Computed values

formula & case & functional & remark & initial-state In 1s core-level binding energy shift relative to the In average in the defect-free film [eV] & defect-induced initial-state shift in the In 1s binding energy of the same atom [eV] \\
\hline
amorphous InGaZnO4 (cooled at 270 K/ps) & In atom (bonded to 4 O and 1 H; to 5 O without the defect; 2.23 Å from the defect) at an O vacancy holding one H (charge +1; as H on metal; the missing O was bonded to 2 In, 1 Ga and 1 Zn; nearest metals Ga at 1.8 Å, In at 2.2 Å, In at 2.3 Å, Zn at 2.4 Å and In at 3.6 Å) & r2SCAN meta-GGA & not checked against measurements; a learned potential made the glass; without the cell's charged background, about 0.2 eV higher per unit of positive charge; with the core hole its sign may differ & 0.51 & 0.55 \\